Computed values

formula & symmetry & functional & remark & result \\
\hline
AgBa₈Ge₂ & C2/m, #12 & r2SCAN meta-GGA & - & plasma frequency ωp 1.26 eV; r.m.s. Fermi speed 2.40 ×10⁵ m/s; ρλ 79.9 ×10⁻¹⁶ Ω m²; lowest free-carrier plasma energy 1.03 eV; Drude plasma energy (maximum over directions) 1.52 eV; product of bulk resistivity and mean free path (ρ0λ) along the optimal axis 60.4 ×10⁻¹⁶ Ω m² \\
nepheline (K₀.₂₅Na₀.₇₅AlSiO₄) & - & r2SCAN meta-GGA & - & r2SCAN Eg w/o SOC 5.35 eV \\
C₁₅H₁₇NO₄ & P1̄, #2 & r²SCAN+rVV10 shifted to the HSE06 gap & - & direct absorption onset at α = 1 μm⁻¹ 4.02 eV; theoretical onset–gap separation (E_onset − E_gap) 0.11 eV; direct absorption onset at α = 10 μm⁻¹ 4.35 eV; α_dir(589 nm) 0.00 per μm; photovoltaic efficiency limit of a 0.5 μm film from direct optical transitions 0.0 % \\
Be₂BO₃Cl & R3̄c, #167 & r2SCAN meta-GGA & - & theoretical E_gap 6.54 eV \\
Mg5Ir3 & Cmmm & r2SCAN meta-GGA & - & Ir-5d N(EF) per eV per Ir atom 0.27 \\
ZrIrGe2 & Immm & r2SCAN meta-GGA & - & absorption cross section per unit volume of a small sphere in water from 400 to 700 nm 10 μm²/μm³; absorption cross section per unit volume of a small sphere in water from 700 to 1350 nm 4.7 μm²/μm³ \\
PaPbF₆ & Fm3̄m, #225 & r2SCAN meta-GGA & - & VBM offset between the two spin channels 3.95 eV; width of the fully spin-polarized energy window above the CBM 0.31 eV \\
IrRhYGe₂ & I4̄m2, #119 & r2SCAN meta-GGA & - & zz component of the Y electric-field-gradient tensor in its principal axis system -3.73 ×10²¹ V/m²; asymmetry parameter of the electric field gradient at Y 0.00; zz component of the Rh electric-field-gradient tensor in its principal axis system -2.32 ×10²¹ V/m²; asymmetry parameter of the electric field gradient at Rh 0.00; zz component of the Ge electric-field-gradient tensor in its principal axis system 3.40 ×10²¹ V/m²; asymmetry parameter of the electric field gradient at Ge 0.41 \\
SnGaCaH & P3m1, #156 & r²SCAN shifted to the HSE06 gap & - & theoretical onset–gap separation (E_onset − E_gap) 0.89 eV; direct absorption onset at α = 10 μm⁻¹ 1.90 eV; α_dir(589 nm) 16 per μm; photovoltaic efficiency limit of a 0.5 μm film from direct optical transitions 9.3 % \\
AgPdHf & I4mm, #107 & r2SCAN meta-GGA & - & free-carrier plasma energy without interband screening 4.38 eV; smallest eigenvalue of the unscreened plasma frequency tensor 3.93 eV; lowest plasmon energy ħω_pl 11.41 eV; threshold photon energy ħω_ib for interband absorption 0.45 eV; percentage of solar radiation absorbed by an opaque slab 54 %; visible light transmission (VLT) through a 10 nm film 27 % \\
Fr₃H₂Br & P3̄m1, #164 & HSE06 hybrid DFT & - & theoretical smallest direct gap 3.38 eV; theoretical electronic band gap Eg with SOC included 3.23 eV; theoretical smallest same-k valence-to-conduction gap with SOC 3.35 eV \\
ordered Ba₀.₅Sr₀.₅Sn₃ & P6̄m2, #187 & r2SCAN meta-GGA & - & worst-axis resistivity scaling figure of merit ρ0 × λ 47.4 ×10⁻¹⁶ Ω m² \\
FeMnTe₂ & P4̄m2, #115 & r²SCAN+rVV10 & - & bulk modulus B0 20 GPa \\
Ga₄InBa₂Ge₃ & P4̄m2, #115 & r2SCAN meta-GGA & - & Ba-5d N(EF) per eV per Ba atom 0.24; In-5s N(EF) per eV per In atom 0.088; In-5p N(EF) per eV per In atom 0.18; Ga-4s N(EF) per eV per Ga atom 0.072; Ga-4p N(EF) per eV per Ga atom 0.18; Ge-4s N(EF) per eV per Ge atom 0.052 \\
Pd₇P & Aea2, #41 & r2SCAN meta-GGA & - & formation energy from the elements -0.23 eV atom⁻¹ \\
Ga₂Zn₂Ca₂Ba & R3̄m, #166 & r2SCAN meta-GGA & - & bulk modulus B0 34 GPa \\
NaMg3(HPO4)2(PO4) & C2/c & r2SCAN meta-GGA & - & shear modulus 59.5 GPa; Young's modulus of elasticity 150 GPa; ν 0.26; ρ_calc 3.02 g cm⁻³; bulk modulus of elasticity 105 GPa; universal anisotropy index A^U 0.28 \\
Rh₃LaGe₂ & P6/mmm, #191 & r2SCAN meta-GGA & - & theoretical E_gap 0.00 eV \\
γ2-Zn₁₃Co & - & r2SCAN meta-GGA & - & mean Co Bader volume 12.4 Å³; mean Zn Bader volume 13.9 Å³ \\
Cs₂SeHI & P2₁/m, #11 & r²SCAN+rVV10 & - & valence-band separation Ev1 − Ev2 0.00 eV \\
MnCaTlBr₆ & P3̄, #147 & r²SCAN+U+rVV10 & - & 6s-projected electron count per Tl site in the occupied bands 1.6; VBM-referenced center of mass of the occupied Tl 6s partial DOS -4.22 eV; 6p-projected electron count per Tl site in the occupied bands 1.1; 3d-projected electron count per Mn site in the occupied bands 5.2; VBM-referenced center of mass of the occupied Mn 3d partial DOS -3.33 eV; 4p-projected electron count per Br site in the occupied bands 5.5 \\
Pu₂BiK₃O₉ & C2, #5 & r²SCAN+U & - & Pu spin moment magnitude (with SOC) 1.74 μB \\
Au₃Sr₇ & P6₃mc, #186 & r2SCAN meta-GGA & metallic, and in good metals electrons carry most of the heat & Pugh's ductility index (B/G) 2.89; speed of longitudinal sound waves 2.54 km s⁻¹; transverse acoustic velocity 1.24 km s⁻¹; Debye sound velocity vD 1.39 km s⁻¹; Debye temperature 122 K; amorphous limit of the lattice thermal conductivity 0.24 W/m·K \\
Y₂LiTe₃ & Immm, #71 & r²SCAN+rVV10 & - & mean atomic volume 28.3 Å³/atom \\
TiFeF₆ & P1̄, #2 & r²SCAN+U & - & mean Bader effective charge QB of Fe 1.67 e; mean Bader effective charge QB of Ti 2.60 e; mean Bader effective charge QB of F -0.71 e \\
Rh₃Co₂Ca₂B₄ & Fmmm, #69 & r2SCAN meta-GGA & - & 3d-projected electron count per Co site in the occupied bands 7.9; Co 3d-band center vs. EF (occupied states) -2.19 eV; 4d-projected electron count per Rh site in the occupied bands 8.3; Rh 4d-band center vs. EF (occupied states) -2.92 eV; 2p-projected electron count per B site in the occupied bands 2.6; B 2p-band center vs. EF (occupied states) -3.60 eV \\
Fe₄WSc & F4̄3m, #216 & r²SCAN+SOC & - & local orbital moment on Sc for spin quantisation along the a axis -0.015 μB; local orbital moment on W for spin quantisation along the a axis 0.091 μB; local orbital moment on Fe for spin quantisation along the a axis 0.057 μB \\
La₃N₂Br₃ & Cmcm, #63 & r²SCAN+rVV10 & - & mean La Bader volume 21.5 Å³; mean N Bader volume 16.4 Å³; mean Br Bader volume 32.8 Å³ \\
Ni₁₆Ta₆Si₇ & Fm3̄m, #225 & r2SCAN meta-GGA & - & Ta-5d N(EF) per eV per Ta atom 0.80; Ni-3d N(EF) per eV per Ni atom 0.60; Si-3p N(EF) per eV per Si atom 0.22 \\
C₁₈H₁₂N₂O₄Zn & P1̄, #2 & r²SCAN+SOC & - & VB spin splitting 0.00 meV; linear spin-splitting coefficient for holes 0.00 eV Å; CB spin splitting 0.00 meV; conduction band spin splitting parameter αc 0.00 eV Å \\
ZrGeTe₃Se & Cmc2₁, #36 & r²SCAN+rVV10 & - & energy above the hull (EAH) 47 meV per atom; cohesive energy Ec 4.03 eV atom⁻¹; ρ_calc 6.02 g cm⁻³; formation energy with SOC -0.653 eV atom⁻¹ \\
AuCuYSi₂ & I4̄m2, #119 & r2SCAN meta-GGA & - & wavelength of the reflectance dip 530 nm; reflectivity at the bottom of the spectral dip 44 % \\